DFT results

an adlayer of Me-amd on Si-terminated CoSi2(111), 1.12 nm² cell, Me-amd: N,N'-dimethylacetamidinate / rev-vdW-DF2 / work function (3.6 per nm²): 2.02 eV / mean Bader charge per adsorbate (3.6 per nm²): -0.80 e
ε-TaN(10-11) slab with a layer of C adatoms on its N-terminated surface, simulation cell of 1.12 nm² in the surface plane / rev-vdW-DF2 (remark: the surface itself rearranges) / work function (8.9 per nm²): 5.44 eV / mean Bader charge per adsorbate (8.9 per nm²): -0.52 e / work function (9.8 per nm²): 5.36 eV / mean Bader charge per adsorbate (9.8 per nm²): -0.45 e / work function (10.7 per nm²): 5.63 eV / mean Bader charge per adsorbate (10.7 per nm²): -0.48 e
layer of N adatoms on the Al-terminated (110) face of gamma-phase TiAl, simulation cell of 1.37 nm² in the surface plane / rev-vdW-DF2 (remark: the surface itself rearranges; lies above a mixture of thinner and denser layers in rev-vdW-DF2) / work function (6.6 per nm²): 3.99 eV / work function (8.8 per nm²): 4.06 eV
clean Mo(110), inhibitor layer of diethyl sulfide (bound by Et2S → C2H5S* + C2H5*), in-plane cell area 1.54 nm², areal density of 0.7 molecules/nm² / r2SCAN+rVV10 / work function: 3.83 eV
RuAl (Pm-3m), unsupported (110) film with a thickness of 0.63 nm, made, 3-atomic-layer slab, ordered Cl adsorption on the top side at a coverage of 7.9 × 10¹⁴ atoms/cm² / PBEsol on rescaled r2SCAN geometries (remark: this method missed its lab check on elements' work functions) / work function (mean of the top and bottom faces): 4.70 eV
an adlayer of CH on Si-terminated C54-TiSi2(111), 1.36 nm² cell / rev-vdW-DF2 (remark: the surface itself rearranges; at best metastable in rev-vdW-DF2) / work function (12.5 per nm²): 3.90 eV / mean Bader charge per adsorbate (12.5 per nm²): -1.66 e
pseudomorphic V on Pt(110), 1 monolayer / r2SCAN+rVV10 (remark: the slab's magnetism may be an artefact) / work function: 3.70 eV / shortest distance from the first layer to substrate Pt: 2.50 Å / Bader charge per atom of the first layer: 1.08 e / magnitude of the top layer's Hirshfeld spin moment per atom: 1.94 μB / top layer's d-band centre relative to the Fermi level: 0.19 eV
Ir (Fm-3m), free-standing 1.33 nm thick (111) film, 6 atomic layers / RPBE on rescaled r2SCAN geometries (remark: this method missed its lab check on elements' work functions) / work function: 5.34 eV
an adlayer of Cp on Al-terminated Al3Ti(110), 1.4 nm² cell / rev-vdW-DF2 (remark: lies above a mixture of thinner and denser layers in rev-vdW-DF2) / work function (5.0 per nm²): 4.03 eV / mean Bader charge per adsorbate (5.0 per nm²): -0.79 e
an adlayer of acac on Ni/Si-terminated NiSi(111), 1.54 nm² cell, acac: acetylacetonate / rev-vdW-DF2 / work function (0.6 per nm²): 4.53 eV / mean Bader charge per adsorbate (0.6 per nm²): -2.09 e / work function (1.3 per nm²): 4.22 eV / mean Bader charge per adsorbate (1.3 per nm²): -2.10 e / work function (1.9 per nm²): 3.85 eV / mean Bader charge per adsorbate (1.9 per nm²): -2.06 e
CH3O adlayer on the Al/Ni-terminated NiAl(110) surface, simulation cell of 0.94 nm² in the surface plane / rev-vdW-DF2 (remark: the surface itself rearranges) / work function (8.5 per nm²): 2.83 eV / mean Bader charge per adsorbate (8.5 per nm²): -0.87 e / work function (9.6 per nm²): 2.76 eV / mean Bader charge per adsorbate (9.6 per nm²): -0.86 e
initially bare Cu(111), after adsorbing 18.2 O per nm², 0.66 nm² cell / r2SCAN+rVV10 (remark: a rebuilt layer, which a real surface needn't reach; r2SCAN+rVV10's magnetism here may be an artefact; this method missed its lab check on level shifts) / work function: 5.10 eV / change in work function from the unmodified surface: 0.16 eV